- ScAlTeO6 in P-31c, #163, V_Te: r2SCAN with HSE06 band edges (remark: further charges may be stable) transition level ε(+/0) measured from the VBM 1.93 eV, transition level ε(+/0) measured down from the CBM 3.36 eV, transition level ε(0/-) measured from the VBM 2.62 eV, transition level ε(0/-) measured down from the CBM 2.68 eV, transition level ε(-/2-) measured from the VBM 2.63 eV, transition level ε(-/2-) measured down from the CBM 2.67 eV
- YCuSe2 in P2/m, #10, H_i: r2SCAN with HSE06 band edges (remark: further charges may be stable) transition level ε(+/-) measured from the VBM 0.84 eV, transition level ε(+/-) measured down from the CBM 0.77 eV
- MgScGaO4 in Imma, #74, vanadium substituting for Mg: HSE06 transition level ε(3+/2+) measured from the VBM 0.29 eV, transition level ε(3+/2+) measured down from the CBM 4.49 eV, transition level ε(2+/+) measured from the VBM 1.77 eV, transition level ε(2+/+) measured down from the CBM 3.01 eV, transition level ε(+/0) measured from the VBM 3.64 eV, transition level ε(+/0) measured down from the CBM 1.14 eV
- PbTeO3 (lead(II) tellurite) in P41, #76, V_O, Wyckoff site 4a, x = 0.12, y = 0.48, z = 0.6: HSE06 transition level ε(2+/0) measured from the VBM 2.26 eV, transition level ε(2+/0) measured down from the CBM 1.56 eV, transition level ε(0/2-) measured from the VBM 2.97 eV, transition level ε(0/2-) measured down from the CBM 0.85 eV
- Sr7Hf(BO3)6 in R-3, #148, Be_B: r2SCAN with HSE06 band edges transition level ε(+/0) measured from the VBM 0.64 eV, transition level ε(+/0) measured down from the CBM 5.49 eV, transition level ε(0/-) measured from the VBM 1.49 eV, transition level ε(0/-) measured down from the CBM 4.64 eV
- KErO2 in R-3m, #166, K_Er: DD-RSH-CAM (remark: further charges may be stable; 4f levels left out) transition level ε(-/2-) measured from the VBM 2.75 eV, transition level ε(-/2-) measured down from the CBM 4.59 eV
- ZnSnSbAs in Cc, #9, H_i: r2SCAN+rVV10 with HSE06 band edges (remark: further charges may be stable) transition level ε(+/-) measured from the VBM 0.43 eV, transition level ε(+/-) measured down from the CBM 0.08 eV
- monoclinic zirconium(IV) oxide in P21/c, #14, H_i–Nb_Zr: r2SCAN transition level ε(2+/+) measured from the VBM 3.03 eV, transition level ε(+/0) measured from the VBM 2.69 eV, transition level ε(0/-) measured from the VBM 3.58 eV, transition level ε(-/2-) measured from the VBM 4.07 eV